Computed values

According to ωB97X-D3(BJ), the gas-phase oxidative addition PtCl2(CO) + CH3OH → PtH(CH3O)Cl2(CO) has a Pt Hirshfeld charge (product) of 0.54 e.